Ag6Se2ClF [R3] was studied in DFT-r2SCAN, where its minimum Ag–F interatomic distance equals 2.49 angstrom, its minimum Ag–Se interatomic distance equals 2.60 angstrom and its minimum Ag–Cl interatomic distance equals 2.80 angstrom. Rb2U2SnTe6 [C2/m] was studied in r2SCAN+rVV10, where its minimum U–Te interatomic distance equals 3.05 angstrom, its minimum Sn–Te interatomic distance equals 3.17 angstrom and its minimum Rb–Te interatomic distance equals 3.64 angstrom. Within r2SCAN+rVV10, SrLaAgS3 [P2_1/m] is found to have a ΔHf of -1.9 eV atom⁻¹. Within DFT-r2SCAN, BaAgGa2Sn [Imm2] is found to have a width of the energy range where the principal components of Re ε differ in sign of 0.00 eV and a mean imaginary dielectric constant ε₂ due to interband transitions at wavelengths of 800 to 2500 nm of 30. SrRuSn2 [P2_1/m] was studied in DFT-r2SCAN, where its N_4d(EF) of Sr in states/(eV·Sr atom) equals 0.38, its N_4d(EF) of Ru in states/(eV·Ru atom) equals 0.81, its N_5s(EF) of Sn in states/(eV·Sn atom) equals 0.044 and its N_5p(EF) of Sn in states/(eV·Sn atom) equals 0.29. Fe2Rh5Pt [I4/mmm] was studied in DFT-r2SCAN, where its size of the spin moment per iron atom with spin-orbit interaction included equals 3.40 μ_B, its size of the spin moment per rhodium atom with spin-orbit interaction included equals 0.35 μ_B, its size of the spin moment per platinum atom with spin-orbit interaction included equals 0.16 μ_B and its net μ_spin (SOC) equals 8.33 μB per formula unit. Within DFT-r2SCAN, K2Cr2SnS6 [C2/m] is found to have a calculated minimum direct band gap of 2.17 eV and a calculated band gap in the presence of spin-orbit coupling of 2.03 eV. Cu3SiS4 [I-42m] was studied in DFT-r2SCAN, where its average partial charge on copper by Bader partitioning equals 0.60 e, its average partial charge on silicon by Bader partitioning equals 2.60 e and its average partial charge on sulfur by Bader partitioning equals -1.10 e.